First-principles data

α-quartz SiO₂, vanadium-on-Si substitution, charge 0, spin 1/2, about C2 symmetry, nucleus: O with 1 Si at 1.62 Å and 1 V at 1.76 Å, 1.76 Å from the atom with the most spin, mean of 2 alike by r2SCAN on HSE06 geometries => quadrupole coupling eQVzz/h of ¹⁷O -3.09 MHz, net spin on the atom (in its Voronoi cell) 0.012 electrons
an interstitial O2 molecule in amorphous InGaZnO4 of low density (4.75 g/cm³), at a site beside a void where it rests at charge 0 as a triplet O2 molecule, with O bonded to no metal, and O bonded to no metal by HSE06 (relaxed in HSE06) (remark: a learned potential made the glass; not checked against measurements, and a related check on crystals missed; one site in one model) => effective correlation energy U 0.73 eV